Simulation summary

compound; symmetry; method; volume [Å³ per atom]
Cu3AsS3Se; Ama2, No. 40; r2SCAN; 19